First-principles data

Mo2Ti [No. 129] by PET-MAD-S 1.6 (machine-learned potential) -> volume 16.1 Å³ per atom
AsMgRb [No. 129] by GGA-PBEsol -> volume 28.2 Å³ per atom